4H-silicon carbide, Ni-for-Si substitution, 4H polytype, charge +1, spin 1/2, on the hexagonal site of Si, about Cs symmetry, nucleus: Si with 4 C at 1.87 to 1.89 Å, 3.13 Å from the atom with the most spin, mean of 2 alike / HSE06 hybrid DFT (remark: the isotropic part lacks core polarization) / ²⁹Si isotropic hyperfine coupling constant: -13.6 MHz / anisotropic ²⁹Si hyperfine constant b (A∥ = a + 2b): -2.10 MHz